- Be12Ta (I4/mmm), biaxial ε_∥ = +4.5%, (100) plane: RPBE theoretical energy band gap 0.0 eV; vs experiment: unstrained Be12Ta (I4/mmm): band gap = 0 eV (metallic, no gap)
- InAlPSb (Pmm2), under uniaxial strain of +2.4% in the [001] direction, other dimensions fixed: GW (G₀W₀@PBE) theoretical minimum vertical band gap 0.540 eV
- orthorhombic CaHfO3 (Pnma): HSE06@PBE theoretical energy band gap 6.5 eV
- Li2Hf2O5 (P4/mmm): DFT-LDA volume 13 A^3/atom